Computed values

Ca2Ag5 (space group Ibam) by r2SCAN -> formation energy -0.2 eV per atom
BiMgO3 (space group #146) by HSE06 -> formation energy -1.6 eV per atom